Bi₂Br₅Cl(20-1) (No. 6) by r2SCAN+rVV10 → surface energy per unit area 0.2 J m-2
AlHS(11-20) (No. 160) by r2SCAN+rVV10 → surface energy per unit area 0.4 J m-2
Ca3N2 (Pbca), (010) surface by DFT-r2SCAN → surface energy per unit area 0.9 J m-2
LuMgAu₂Sn₂(101) (No. 115) by DFT-r2SCAN → surface energy per unit area 1.1 J m-2